[GFN1-xTB (tight binding)] PbGe5C2 (P3m1, #156): density of states within about 0.4 eV of the Fermi energy = 0.170 states/eV per atom, shear modulus (VRH average) = 15.31 GPa, aggregate Young's modulus Y (VRH) = 42.14 GPa, elastic constant C11 = 119.4 GPa, elastic constant C12 = 46.37 GPa, elastic constant C13 = 20.21 GPa
[HSE06@PBE] MoS2 (moly disulfide), two-dimensional crystal: computed band gap Eg = 2.3 eV
[PBE] Al2PAs (R3m, #160), +1.5% uniaxial strain along [0001]: computed band gap Eg = 1.4 eV
[PBE] WRe3 (P4/mmm, #123): density of states within about 0.2 eV of the Fermi energy = 0.937 states/eV per atom, shear modulus (VRH average) = 127.8 GPa, aggregate Young's modulus Y (VRH) = 341.9 GPa, elastic constant C11 = 547.1 GPa, elastic constant C12 = 201.0 GPa, elastic constant C13 = 301.4 GPa
[GFN1-xTB (tight binding)] Ga8As7P (P3m1, #156), -0.8% biaxial strain in the (0001) plane (remark: without LO-TO splitting): top zone-centre optical mode = 319 cm⁻¹
[r2SCAN] wurtzite beryllium monoxide, -1.6% uniaxial strain along [0001]: computed direct band gap = 8.538 eV; vs measured: unstrained BeO (P63mc): band gap = 10.6 eV
[PBEsol] γ-trigermanium tetranitride, +1.5% biaxial strain in the (001) plane, other dimensions held: strain energy = 7.226 meV atom⁻¹, average of the two in-plane principal stresses (tension taken as positive) = 7.438 GPa
[PBEsol] Rb5PBr2 (P4/mmm, #123): average volume per atom = 59 Å3/atom
[PBE] TaNbTiN3 (P-6m2), +1% uniaxial strain along [11-20]: average volume per atom = 10 Å3/atom
[PET-OMat-S (machine-learned potential)] NbRuRhCo (Pmmm, #47): compression modulus = 233 GPa
[PET-OMAD-S (machine-learned potential)] Ag6AsPS6 (R3, #146), +1.2% uniaxial strain along [0001]: average volume per atom = 20 Å3/atom
[PET-OMAD-S (machine-learned potential)] SiSn (Fm-3m): average volume per atom = 22 Å3/atom
[PBEsol] Ta2NbMoP4 (Pmm2, #25): density of states within about 0.2 eV of the Fermi energy = 0.322 states/eV per atom
[LDA] AgCu2Al (F-43m), on the lattice of AgCu2Sn: density of states within about 0.2 eV of the Fermi energy = 0.283 states/eV per atom, average Fermi velocity = 12.18 10⁵ m/s
[PBEsol+D3(BJ)] Al3As2Sb (P3m1, #156): mh* (harmonic average over directions) = 0.226 mₑ
[rev-vdW-DF2] SnReSe4 (P3m1, #156), on the lattice of SnReS4: density of states within about 0.2 eV of the Fermi energy = 0.619 states/eV per atom, spin polarization P close to the Fermi level = 56.56 %, maximum spin magnetic moment on a single atom = 0.735 Bohr magnetons